Calculated properties

| crystal | symmetry | functional | result |
|---|---|---|---|
| monoclinic C22H18Br2N2O8 | C2/m, no. 12 | r2SCAN+rVV10 | formation energy -0.35 eV per atom |
| monoclinic MgHg(SeO4)2 | C2/m, no. 12 | r2SCAN+SOC | valence-band spin-splitting energy 0.00 meV; linear spin-splitting coefficient for holes 0.00 eV Å; conduction band spin-splitting energy 0.00 meV; CB spin-splitting coefficient α 0.00 eV Å |
| rhombohedral zinc(II) nitrate | R-3, no. 148 | r²SCAN | Zn 3d PDOS per atom integrated over occupied states 10; barycentre of the filled part of the Zn 3d band referenced to the valence band edge Ev -4.40 eV; N 2p PDOS per atom integrated over occupied states 1.8; barycentre of the filled part of the N 2p band referenced to the valence band edge Ev -7.95 eV; O 2p PDOS per atom integrated over occupied states 4.5; barycentre of the filled part of the O 2p band referenced to the valence band edge Ev -3.44 eV |
| triclinic C10H8O2 | P-1, no. 2 | r2SCAN+rVV10 | hole effective mass at 14° from [110] 6.7 m_e; hole effective mass at 10° from [1−10] 12 m_e; hole effective mass at 9° from the normal to the ab plane 36 m_e |
| Rb3U2NpS6 | C2/m | r2SCAN+rVV10 | average atomic basin volume of rubidium from Bader analysis 27.6 Å^3; average atomic basin volume of uranium from Bader analysis 21.7 Å^3; average atomic basin volume of neptunium from Bader analysis 21.6 Å^3; average atomic basin volume of sulfur from Bader analysis 32.2 Å^3 |
| monoclinic GeO2N | P2/m, no. 10 | HSE06 | computed minimum direct band gap 5.21 eV; computed band gap in the presence of spin-orbit coupling 5.21 eV |
| MgZr3Ti | C2/m | r²SCAN | magnitude of CQ(Ti) 5.24 MHz; highest nuclear quadrupole resonance frequency of titanium 1.08 MHz |
| rhombohedral PdHf3S6 | R-3, no. 148 | HSE06 | computed minimum direct band gap 0.10 eV; computed band gap in the presence of spin-orbit coupling 0.09 eV; computed minimum direct band gap with spin-orbit coupling 0.09 eV |
| monoclinic TaNi2Se2S | P2_1/m, no. 11 | r2SCAN+rVV10 | Fermi-level density of states 0.61 per eV per atom |
| SrIr2Si2 | P4/nmm | r²SCAN | density of states at the Fermi level with spin-orbit coupling 0.44 per eV per atom |
| MoCrFe | Imma | r²SCAN | atomic volume 12.7 Å³ per atom |
| cubic LaZn13 | Fm-3c, no. 226 | r²SCAN | La 5d PDOS per atom integrated over occupied states 3.1; barycentre of the filled part of the La 5d band referenced to the Fermi energy -2.42 eV; La 4f PDOS per atom integrated over occupied states 0.2; barycentre of the filled part of the La 4f band referenced to the Fermi energy -1.84 eV; Zn 3d PDOS per atom integrated over occupied states 10; barycentre of the filled part of the Zn 3d band referenced to the Fermi energy -8.08 eV |